{"formula": "anatase TiO2 co-doped with 1 Ga and 1 P on Ti sites per 8 formula units", "case": "lowest arrangement found, stress-free, space group P1", "xc": "r2SCAN+rVV10", "remark": "not checked against measurements", "mean Ti–X distance (X = bonded atom) [angstrom]": 1.917, "shortest bond distance involving titanium [angstrom]": 1.765, "ECoN(Ti)": 5.3, "maximum displacement d_max of Ti from its ideal site [angstrom]": 0.26, "mean Ga–X distance (X = bonded atom) [angstrom]": 1.844, "shortest bond distance involving gallium [angstrom]": 1.778}
{"formula": "rutile TiO2 with 2 La for Ti and 1 O vacancy in 8 formula units", "case": "lowest arrangement found, (001) film at +2% biaxial strain, space group P1", "xc": "r2SCAN+rVV10", "remark": "not checked against measurements; the rutile cell is partly reconstructed", "mean Ti–X distance (X = bonded atom) [angstrom]": 1.905, "shortest bond distance involving titanium [angstrom]": 1.725, "ECoN(Ti)": 4.8, "maximum displacement d_max of Ti from its ideal site [angstrom]": 0.75, "mean La–X distance (X = bonded atom) [angstrom]": 2.401, "shortest bond distance involving lanthanum [angstrom]": 2.312}
{"formula": "Sc-doped rutile TiO2 with 2 Sc replacing Ti and 1 O vacancy per 8 formula units", "case": "lowest arrangement found, stress-free, space group Imm2", "xc": "r2SCAN+rVV10", "remark": "not checked against measurements", "mean Ti–X distance (X = bonded atom) [angstrom]": 1.913, "shortest bond distance involving titanium [angstrom]": 1.762, "ECoN(Ti)": 5.2, "maximum displacement d_max of Ti from its ideal site [angstrom]": 0.41, "mean Sc–X distance (X = bonded atom) [angstrom]": 2.101, "shortest bond distance involving scandium [angstrom]": 2.078}
{"formula": "rutile TiO2 with 1 Sc_Ti and 1 H_i per 8-f.u. cell", "case": "lowest arrangement found, stress-free, space group P1", "xc": "r2SCAN+rVV10", "remark": "not checked against measurements", "mean Ti–X distance (X = bonded atom) [angstrom]": 1.946, "shortest bond distance involving titanium [angstrom]": 1.832, "ECoN(Ti)": 5.6, "maximum displacement d_max of Ti from its ideal site [angstrom]": 0.21, "mean Sc–X distance (X = bonded atom) [angstrom]": 2.082, "shortest bond distance involving scandium [angstrom]": 2.065}
{"formula": "α-PbO2-structured TiO2 with 1 Ba replacing Ti and 1 vacant O site for every 16 formula units", "case": "lowest arrangement found, stress-free, space group P1", "xc": "r2SCAN+rVV10", "remark": "not checked against measurements; the α-PbO2-type cell is partly reconstructed; the α-PbO2-type cell's phonons weren't tested", "mean Ti–X distance (X = bonded atom) [angstrom]": 1.923, "ECoN(Ti)": 5.2, "mean Ba–X distance (X = bonded atom) [angstrom]": 2.699, "ECoN(Ba)": 8.5}
{"formula": "Y-doped rutile TiO2 with 2 Y replacing Ti and 1 O vacancy per 8 formula units", "case": "lowest arrangement found, (110) film clamped to the lattice of MoO2, space group P1", "xc": "r2SCAN+rVV10", "remark": "not checked against measurements; the rutile cell is partly reconstructed; functionals give different space groups; for one orientation of the dopants", "mean Ti–X distance (X = bonded atom) [angstrom]": 1.886, "shortest bond distance involving titanium [angstrom]": 1.758, "ECoN(Ti)": 4.7, "maximum displacement d_max of Ti from its ideal site [angstrom]": 0.77, "mean Y–X distance (X = bonded atom) [angstrom]": 2.308, "shortest bond distance involving yttrium [angstrom]": 2.153}
{"formula": "anatase-phase TiO2 with 1 Ti replaced by Sr and 2 O replaced by F in a cell of 16 formula units", "case": "lowest arrangement found, stress-free, space group P-4m2", "xc": "r2SCAN+rVV10", "remark": "not checked against measurements", "mean Ti–X distance (X = bonded atom) [angstrom]": 1.936, "shortest bond distance involving titanium [angstrom]": 1.811, "ECoN(Ti)": 5.8, "maximum displacement d_max of Ti from its ideal site [angstrom]": 0.22, "mean Sr–X distance (X = bonded atom) [angstrom]": 2.406, "shortest bond distance involving strontium [angstrom]": 2.405}
{"formula": "rutile-type TiO2–HfO2 superlattice with (100) interfaces", "case": "1 and 3 cation planes in turn, stress-free, space group P2", "xc": "r2SCAN+rVV10", "remark": "not checked against measurements", "mean Ti–X distance (X = bonded atom) [angstrom]": 1.917, "shortest bond distance involving titanium [angstrom]": 1.842, "ECoN(Ti)": 4.7, "maximum displacement d_max of Ti from its ideal site [angstrom]": 0.25, "mean Hf–X distance (X = bonded atom) [angstrom]": 2.079, "shortest bond distance involving hafnium [angstrom]": 2.070}
{"formula": "anatase TiO2 co-doped with 2 Sc and 1 W on Ti sites per 8 formula units", "case": "lowest arrangement found, stress-free, space group Cm", "xc": "r2SCAN+rVV10", "remark": "not checked against measurements", "mean Ti–X distance (X = bonded atom) [angstrom]": 1.948, "ECoN(Ti)": 5.8, "mean Sc–X distance (X = bonded atom) [angstrom]": 2.064, "ECoN(Sc)": 5.9, "mean W–X distance (X = bonded atom) [angstrom]": 1.904, "ECoN(W)": 5.8}
{"formula": "germanium-alloyed rutile TiO2 containing 3 Ge in place of Ti per 8 formula units", "case": "one quasi-random cell, stress-free, space group C2/m", "xc": "r2SCAN+rVV10", "remark": "not checked against measurements", "mean Ti–X distance (X = bonded atom) [angstrom]": 1.945, "shortest bond distance involving titanium [angstrom]": 1.891, "ECoN(Ti)": 5.9, "maximum displacement d_max of Ti from its ideal site [angstrom]": 0.12, "mean Ge–X distance (X = bonded atom) [angstrom]": 1.901, "shortest bond distance involving germanium [angstrom]": 1.877}
{"formula": "Y-doped rutile TiO2 with 2 Y replacing Ti and 1 O vacancy per 8 formula units", "case": "lowest arrangement found, (001) film at -2% biaxial strain, space group Imm2", "xc": "r2SCAN+rVV10", "remark": "not checked against measurements", "mean Ti–X distance (X = bonded atom) [angstrom]": 1.892, "shortest bond distance involving titanium [angstrom]": 1.764, "ECoN(Ti)": 4.8, "maximum displacement d_max of Ti from its ideal site [angstrom]": 0.42, "mean Y–X distance (X = bonded atom) [angstrom]": 2.228, "shortest bond distance involving yttrium [angstrom]": 2.205}
{"formula": "Pb-doped rutile TiO2 with 1 Pb replacing Ti and 1 O vacancy per 12 formula units", "case": "lowest arrangement found, stress-free, space group Pm", "xc": "r2SCAN+rVV10", "remark": "not checked against measurements; the rutile cell is partly reconstructed; the rutile cell can't hold a distortion that may lower it", "mean Ti–X distance (X = bonded atom) [angstrom]": 1.935, "shortest bond distance involving titanium [angstrom]": 1.727, "ECoN(Ti)": 5.4, "maximum displacement d_max of Ti from its ideal site [angstrom]": 0.40, "mean Pb–X distance (X = bonded atom) [angstrom]": 2.294, "shortest bond distance involving lead [angstrom]": 2.183}
{"formula": "germanium-alloyed rutile TiO2 containing 1 Ge in place of Ti per 8 formula units", "case": "(101) film clamped to the lattice of IrO2, space group P-1", "xc": "r2SCAN+rVV10", "remark": "not checked against measurements", "mean Ti–X distance (X = bonded atom) [angstrom]": 1.949, "shortest bond distance involving titanium [angstrom]": 1.888, "ECoN(Ti)": 5.9, "maximum displacement d_max of Ti from its ideal site [angstrom]": 0.09, "mean Ge–X distance (X = bonded atom) [angstrom]": 1.902, "shortest bond distance involving germanium [angstrom]": 1.889}
{"formula": "Sn-doped anatase TiO2 (1 Sn replacing Ti per 16 f.u.)", "case": "stress-free, space group P-4m2", "xc": "r2SCAN+rVV10", "remark": "not checked against measurements", "mean Ti–X distance (X = bonded atom) [angstrom]": 1.947, "shortest bond distance involving titanium [angstrom]": 1.891, "ECoN(Ti)": 5.9, "maximum displacement d_max of Ti from its ideal site [angstrom]": 0.07, "mean Sn–X distance (X = bonded atom) [angstrom]": 2.026, "shortest bond distance involving tin [angstrom]": 2.009}
{"formula": "α-PbO2-type TiO2 with 4 Al for Ti and 2 O vacancies in 12 formula units", "case": "one quasi-random cell, stress-free, space group P1", "xc": "r2SCAN+rVV10", "remark": "not checked against measurements; the α-PbO2-type cell is partly reconstructed; the α-PbO2-type cell's phonons weren't tested", "mean Ti–X distance (X = bonded atom) [angstrom]": 1.891, "ECoN(Ti)": 4.8, "mean Al–X distance (X = bonded atom) [angstrom]": 1.811, "ECoN(Al)": 4.5}
{"formula": "anatase TiO2 with 6 Ge for Ti in 8 formula units", "case": "one quasi-random cell, stress-free, space group C2/m", "xc": "r2SCAN+rVV10", "remark": "not checked against measurements", "mean Ti–X distance (X = bonded atom) [angstrom]": 1.936, "ECoN(Ti)": 6, "mean Ge–X distance (X = bonded atom) [angstrom]": 1.890, "ECoN(Ge)": 6}
{"formula": "TiO2 (structure type α-PbO2) with Si-for-Ti substitution at a level of 1 Si per 8 f.u.", "case": "stress-free, space group C2", "xc": "r2SCAN+rVV10", "remark": "not checked against measurements; the α-PbO2-type cell's phonons weren't tested", "mean Ti–X distance (X = bonded atom) [angstrom]": 1.939, "ECoN(Ti)": 5.6, "mean Si–X distance (X = bonded atom) [angstrom]": 1.803, "ECoN(Si)": 5.9}
{"formula": "anatase TiO2 with 1 Sc for Ti and 1 Ta for Ti in 8 formula units", "case": "lowest arrangement found, stress-free, space group P-42m", "xc": "r2SCAN+rVV10", "remark": "not checked against measurements", "mean Ti–X distance (X = bonded atom) [angstrom]": 1.953, "ECoN(Ti)": 6, "mean Sc–X distance (X = bonded atom) [angstrom]": 2.052, "ECoN(Sc)": 5.8, "mean Ta–X distance (X = bonded atom) [angstrom]": 1.963, "ECoN(Ta)": 5.8}
{"formula": "brookite TiO2 with 3 Ce for Ti in 8 formula units", "case": "one quasi-random cell, stress-free, space group P1", "xc": "r2SCAN+rVV10", "remark": "not checked against measurements; the brookite cell is partly reconstructed; the brookite cell's phonons weren't tested", "mean Ti–X distance (X = bonded atom) [angstrom]": 1.930, "ECoN(Ti)": 5.2, "mean Ce–X distance (X = bonded atom) [angstrom]": 2.304, "ECoN(Ce)": 6.8}
{"formula": "Al-doped rutile TiO2 with 2 Al replacing Ti and 1 O vacancy per 16 formula units", "case": "one quasi-random cell, stress-free, space group Cm", "xc": "r2SCAN+rVV10", "remark": "not checked against measurements", "mean Ti–X distance (X = bonded atom) [angstrom]": 1.936, "shortest bond distance involving titanium [angstrom]": 1.742, "ECoN(Ti)": 5.6, "maximum displacement d_max of Ti from its ideal site [angstrom]": 0.40, "mean Al–X distance (X = bonded atom) [angstrom]": 1.904, "shortest bond distance involving aluminum [angstrom]": 1.854}
{"formula": "rutile TiO2 with 1 Si for Ti in 8 formula units", "case": "(110) film clamped to the lattice of SnO2, space group P1", "xc": "r2SCAN+rVV10", "remark": "not checked against measurements; for one orientation of the dopants", "mean Ti–X distance (X = bonded atom) [angstrom]": 1.911, "shortest bond distance involving titanium [angstrom]": 1.744, "ECoN(Ti)": 4.5, "maximum displacement d_max of Ti from its ideal site [angstrom]": 0.43, "mean Si–X distance (X = bonded atom) [angstrom]": 1.659, "shortest bond distance involving silicon [angstrom]": 1.627}
{"formula": "a (100) superlattice of rutile TiO2 and SiO2", "case": "1 and 1 cation planes in turn, stress-free, space group Cmmm", "xc": "r2SCAN+rVV10", "remark": "not checked against measurements", "mean Ti–X distance (X = bonded atom) [angstrom]": 1.933, "shortest bond distance involving titanium [angstrom]": 1.911, "ECoN(Ti)": 5.9, "maximum displacement d_max of Ti from its ideal site [angstrom]": 0.00, "mean Si–X distance (X = bonded atom) [angstrom]": 1.802, "shortest bond distance involving silicon [angstrom]": 1.795}
{"formula": "α-PbO2-structured TiO2 with 1 Mg replacing Ti and 1 vacant O site for every 16 formula units", "case": "lowest arrangement found, stress-free, space group P1", "xc": "r2SCAN+rVV10", "remark": "not checked against measurements; the α-PbO2-type cell's phonons weren't tested", "mean Ti–X distance (X = bonded atom) [angstrom]": 1.932, "ECoN(Ti)": 5.4, "mean Mg–X distance (X = bonded atom) [angstrom]": 1.999, "ECoN(Mg)": 4.9}
{"formula": "TiO2 in the rutile structure", "case": "(111) film strained 25% of the way to the lattice of RuO2, space group C2/m", "xc": "r2SCAN+rVV10", "remark": "not checked against measurements; its symmetry isn't settled", "mean Ti–X distance (X = bonded atom) [angstrom]": 1.952, "shortest bond distance involving titanium [angstrom]": 1.921, "ECoN(Ti)": 6, "maximum displacement d_max of Ti from its ideal site [angstrom]": 0.05, "maximum displacement d_max of O from its ideal site [angstrom]": 0.01}